Simulation summary

Crystal & Space group & Method & Volume [Å³/atom] \\
\hline
Ba2Pd3P3 & Immm & r²SCAN & 20.8 \\